Calculated properties

compound & symmetry & theory & remark & energy relative to the Pmmn order [meV/atom] \\
\hline
orthorhombic BiSnAu$_2$ & Pmma, no. 51 & r²SCAN & - & 24.70 \\
TeSeO4 & C2 & B1WC & doubtful: it includes the strain energy of another functional's geometry & -5.063 \\
orthorhombic Pt$_2$GeSn & Amm2, no. 38 & PET-OMat-S (machine-learned potential) & - & 25.10 \\